Formula	Symmetry	System	Method	Result
NbMoC<sub>2</sub>	P-3m1	Ta<sub>Nb</sub>, 11.1% Ta doping	PBEsol	density of states within about 0.4 eV of the Fermi level 0.582 states/eV per atom
BaTaS<sub>3</sub> (10-10) surface	P6<sub>3</sub>/mmc	film thickness 5.9 Å	PBEsol	surface energy 0.3 J/m2